Simulation summary

formula	theory	remark	adsorption energy (negative if bound) [eV]	formation energy (against Al(s), CH4(g), HCl(g) and H2(g)) [eV]
Al(CH₃)Cl₂ adsorbed on the Al/Ir-terminated IrAl(110) surface	rev-vdW-DF2	this method missed its lab check	-1.94	-3.47